Pt4Co4Al (I4/mmm) | DFT (PBEsol) | bulk modulus B: 223 GPa
Pb3BeSSe3 (Cm) | HSE06 hybrid DFT | bulk modulus B: 25 GPa
Y2AlSi (Amm2) | MACE-MPA-0 (machine-learned potential) | bulk modulus B: 69 GPa
NiMo7 (P4/mmm) | EAM (force field) | bulk modulus B: 227 GPa
CO2 (P42/mnm) | r²SCAN+D3(BJ) | bulk modulus B: 9 GPa [lab value: CO2 (Pa-3): bulk modulus = 6.35 GPa (150 K, adiabatic)]
AgSeO3 (P21/m), on the lattice of AgTeO3 | SevenNet-0 (machine-learned potential) | bulk modulus B: 32 GPa
AlGaSSe2 (P43) | PET-OMat-S (machine-learned potential) | bulk modulus B: 27 GPa
Ti4Ga3Al (Pmm2) | DFT (PBEsol) | bulk modulus B: 126 GPa